Computed values

At the r2SCAN+rVV10 level, hexagonal WSTe (P6̄m2) shows a formation energy of -0.43 eV per atom.

At the WC level, monoclinic Cd₄SSe₃ (Pm) (remark: doubtful: it includes the strain energy of another functional's geometry) shows a formation energy of -0.57 eV per atom.

According to GGA-PBEsol, tetragonal Cu₂AgCl₄ (I4̄) has a formation energy of -0.51 eV per atom.

According to GGA-PBEsol, hexagonal ReTiSi (P6̄2m) has a formation energy of -0.78 eV per atom.